Computed values

* MgAl2O4 [Cmcm], V substituting for Mg, 1 in 10: MS0 theoretical HOMO-LUMO gap 2.414 eV
* B4PAs2Sb [#160], C at the B position (next to 4 As), 1 in 16: HSE theoretical HOMO-LUMO gap 0.000 eV
* YRhH6 [#166], Er at the Y position, 1 in 4: BLYP+U+SOC theoretical HOMO-LUMO gap 0.719 eV
* Sr4Bi2O [#11]: vdW-DF-C09 theoretical HOMO-LUMO gap 0.066 eV
* ordered AgInS1.5Se0.5 [#5], Cd at the In position, 1 in 12: GGA-PBEsol theoretical HOMO-LUMO gap 0.000 eV
* Ru2As3P [Pm], Re substituting for Ru (next to 5 As and 1 P), 1 in 8: HISS theoretical HOMO-LUMO gap 0.608 eV, total magnetic moment per cell 1 Bohr magnetons, maximum atom-resolved spin moment 0.704 Bohr magnetons
* YAgPd6O8 [#200], N at the O position, 1 in 16: GGA-PBEsol (remark: doubtful: the moment doesn't fit the electron count, so bands are partly filled on this k-mesh) theoretical HOMO-LUMO gap 0.000 eV
* SrSiO3 [Pm-3m], Er substituting for Sr, 25% Er: optB88-vdW+U theoretical HOMO-LUMO gap 0.000 eV
* hexagonal perovskite barium nickelate, Be at the O position, 1 in 18: DD-r2SCANH theoretical HOMO-LUMO gap 0.947 eV, total magnetic moment per cell 4 Bohr magnetons, maximum atom-resolved spin moment 0.926 Bohr magnetons
* tantalum diarsenide [#12], neutral O interstitial, 36-atom cell: r2SCAN+D3(BJ)-ATM theoretical HOMO-LUMO gap 0.000 eV
* ThP2S6 [P42/m], neutral P vacancy, 36-atom cell: AM05 theoretical HOMO-LUMO gap 0.515 eV
* chalcopyrite cadmium germanium phosphide, vanadium at the Cd position, 25% V: r2SCAN+D3(BJ)-ATM theoretical HOMO-LUMO gap 0.000 eV
* Ga7AlN5P3 [Pm], C substituting for N (site 1 of 5), 1 in 10: GGA-PBEsol theoretical HOMO-LUMO gap 0.000 eV
* K2AuBi [#63], Si at the Bi position, 1 in 8: GGA-PBEsol theoretical HOMO-LUMO gap 0.087 eV
* laitakarite (Bi4Se3), Sc at the Bi position (6-fold site), 1 in 16: HSE06+D3(BJ) theoretical HOMO-LUMO gap 0.131 eV
* CuSiO3 [Pmma]: PBE0 (remark: not the ground state) theoretical HOMO-LUMO gap 4.606 eV, maximum atom-resolved spin moment 0.778 Bohr magnetons